Computed values

At the DFT (r2SCAN) level, an O atom (bonded to 2 In, 1 Ga and 1 Zn at 1.91 to 2.55 Å) in amorphous InGaZnO4 of low density (5.53 g/cm³) (defect-free, quenched sample 1) (remark: such values missed their lab check; a learned potential made the glass) shows a quadrupole coupling C_Q of ¹⁷O of 2.92 MHz and a field-gradient asymmetry η of 0.49.